Computed values

1. ZrP2O6F2 (space group P-3m1): rVV10 bulk elastic modulus 38 GPa